Calculated properties

Crystal  Space group  System  Theory  Remark  C 1s core-level shift with respect to C_Al in the +1 charge state [eV]
alpha-aluminum oxide  R-3c  C–vacancy defect pair (C_O–V_O), charge +2, atom: C with 1 O at 1.75 Å and 3 Al at 1.96 to 2.13 Å, part of the defect  PBEsol ΔSCF on r2SCAN geometries  such values missed their lab check; less sure, as charge may have moved towards the hole  -6.62